DFT results

r2SCAN+rVV10, without spin-orbit coupling, over all directions gives KY2CuS4 (space group Cmcm) a CBM effective mass of 0.68 m₀. r2SCAN+U, without spin-orbit coupling, over all directions predicts that Ni16SnSi15O48 (space group P1) (remark: or more) has a CBM effective mass of 50.00 m₀. r2SCAN, over all directions predicts that Pb3TeO6 (space group C2/m) has a CBM effective mass of 0.46 m₀. HSE06 with spin-orbit coupling where it matters, over all directions gives Hg2GeO4 (space group Pnma) a CBM effective mass of 0.23 m₀. HSE06 with spin-orbit coupling where it matters, over all directions predicts that Cd4BeSe5 (space group I-4) (carriers: electrons) has a CBM effective mass of 0.15 m₀. HSE06 with spin-orbit coupling where it matters, over all directions gives Ca2YW2O8(AsO4) (space group I41/a) a CBM effective mass of 2.35 m₀. HSE06 with spin-orbit coupling where it matters, over all directions predicts that Bi3AlO6 (space group Cmc21) has a CBM effective mass of 1.51 m₀. r2SCAN+rVV10, without spin-orbit coupling, over all directions gives In2O3 (space group Pbcn) a CBM effective mass of 0.18 m₀. Measurements on In2O3 (cubic, Ia-3) find an electron mass of 0.3 m_e.